## SiBrN(CH<sub>3</sub>)<sub>2</sub> adsorbate on the Si termination of HfSi(210) (axis convention b < c < a)
rev-vdW-DF2 results
shortest N–Hf bond length between adsorbate and surface: 2.44 Å
shortest Si–Hf bond length between adsorbate and surface: 2.54 Å
shortest bond from adsorbate Si to surface Si: 2.72 Å
shortest Br–Hf bond length between adsorbate and surface: 2.85 Å
longest C-N bond length in the adsorbate: 1.49 Å
adsorbate N–Si bond length: 1.85 Å